DFT results

DFT-r2SCAN gives La4ZrN5 (space group C2/m) a V/N of 17.0 A^3/atom. G0W0 with spin-orbit coupling predicts that BaZnBe2O4 (space group P-62c) has a calculated band gap of 5.17 eV. r2SCAN+rVV10 predicts that Y4Mg3Rh2 (space group P2/m) has a net magnetic moment μ of 0.00 μ_B/atom. DFT-r2SCAN predicts that scandium nickel borocarbide (space group I4/mmm) has a mass per unit volume of 5.43 g/cm^3, a decomposition energy (negative if stable) of -4 meV atom⁻¹, an E_coh per atom of 6.09 eV/atom and a total DOS at the Fermi energy of 0.54 per eV per atom.